Calculated properties

We ran PET-OMAD-S (machine-learned potential) on substitutional Ca on the Sn site in L12 Ni₃Sn (site fraction 1/8) and found that its substitutional energy is 1.63 eV.
When substitutional Te on the Bi site (site 1 of 2) in Rb₃KNa₂Bi₂ (P3m1, #156) (site fraction 1/8) is calculated with SevenNet-l3i5 (machine-learned potential), the substitutional energy is -1.41 eV.
We ran optB86b-vdW on substitutional Au on the Ru site (next to 7 Al, 6 Ru and 1 Ta) in TaRu₆Al₅ (C2/m, #12) (site fraction 1/18) (remark: doubtful: it includes the strain energy of another functional's geometry) and found that its substitutional energy is -0.04 eV.
When substitutional W on the Ca site in CaY₂Al₉ (R3̄m, #166) (site fraction 1/4) is calculated with BLYP (remark: doubtful: it includes the strain energy of another functional's geometry), the substitutional energy is 2.34 eV.
When substitutional W on the Cd site in stannite-type Cu₂CdSiTe₄ (site fraction 1/4) is calculated with SevenNet-l3i5+D3(BJ) (machine-learned potential), the substitutional energy is 3.74 eV.
When substitutional Se on the C site (4-fold site) in Al₈C₃N₄ (R3̄m, #166) (site fraction 1/12) is calculated with LDA (remark: doubtful: it includes the strain energy of another functional's geometry), the substitutional energy is 0.92 eV.
We ran rVV10 on substitutional Cl on the Se site (site 2 of 4) in TaWSe₂Te₂ (P3m1, #156) (site fraction 1/12) and found that its substitutional energy is -0.86 eV.
When substitutional P on the S site (site 1 of 2) in In₃Se₂S₂ (R3m, #160) (site fraction 1/8) is calculated with r2SCAN+D3(BJ)-ATM+SOC (remark: doubtful: it includes the strain energy of another functional's geometry), the substitutional energy is 0.47 eV.
When substitutional Al on the In site (site 2 of 3) in In₃B₃P₅As (P3m1, #156) (site fraction 1/9) is calculated with PET-OMat-S (machine-learned potential), the substitutional energy is -1.47 eV.
We ran HSE06 on substitutional Ge on the Sb site (site 4 of 4) in CdIn₄Sb₄S (Cm, #8) (site fraction 1/12) (remark: doubtful: it includes the strain energy of another functional's geometry) and found that its substitutional energy is 1.31 eV.
When substitutional vanadium on the Sn site in chalcopyrite zinc tin diphosphide (I4̄2d, #122) (site fraction 1/8) is calculated with WC (remark: doubtful: it includes the strain energy of another functional's geometry), the substitutional energy is 0.63 eV.
When La substituting for Ba (next to 2 Ga and 6 Pt) in Ba3Pt3Ga (P-1) (1 in 12) is calculated with HSE06, the substitutional energy is -0.61 eV.
When substitutional Bi on the Sn site (site 3 of 5) in ordered Si₀.₅Sn₀.₅ (C2, #5) (site fraction 1/15) is calculated with AM05 (remark: doubtful: it includes the strain energy of another functional's geometry), the substitutional energy is 0.78 eV.
We ran r2SCAN on substitutional Ag on the Si site (next to 3 Co and 6 Ti) in TiCoSi (P6̄2m, #189) (site fraction 1/9) and found that its substitutional energy is 3.83 eV.
When substitutional B on the S site in a sheet of CoTeS (site fraction 1/12) is calculated with HSE06, the substitutional energy is 2.66 eV.
We ran r2SCAN on substitutional Hf on the Ti site (8-fold site) in Ti₅Sb₃ (P6₃/mcm, #193) (site fraction 1/20) and found that its substitutional energy is 0.38 eV.
We ran r2SCAN+D4 on Ga substituting for C in KAgCO3 (Ibca) (1 in 4) and found that its substitutional energy is 2.55 eV.
When substitutional P on the C site in aluminium tetraoxycarbide (Cmc2₁, #36) (site fraction 1/6) is calculated with PBEsol, the substitutional energy is 2.13 eV.
We ran BEEF-vdW on substitutional Mn on the Rh site in InRhF₆ (R3̄, #148) (site fraction 1/4) and found that its substitutional energy is -3.48 eV.
We ran r2SCAN+SOC on substitutional Pb on the Hf site (site 2 of 2) in Hf₃Ta₂NbC₆ (P3̄m1, #164) (site fraction 1/9) (remark: doubtful: it includes the strain energy of another functional's geometry) and found that its substitutional energy is 8.74 eV.
When substitutional Zn on the Al site (next to 5 Al, 8 Cu and 1 Zr) in ZrCu₇Al₅ (Cm, #8) (site fraction 1/10) is calculated with LDA (remark: doubtful: it includes the strain energy of another functional's geometry), the substitutional energy is 0.52 eV.
When substitutional Cd on the Ge site in Y₅Ge₃ (P6₃/mcm, #193) (site fraction 1/12) is calculated with LDA (remark: doubtful: it includes the strain energy of another functional's geometry), the substitutional energy is 2.17 eV.
We ran r2SCAN+D3(BJ) on substitutional Si on the Al site in NaMg₂AlS₄ (I4̄2m, #121) (site fraction 1/8) and found that its substitutional energy is 3.56 eV.
When substitutional Cl on the F site in cubic perovskite cesium strontium trifluoride (site fraction 1/21) is calculated with HSE06, the substitutional energy is 1.98 eV.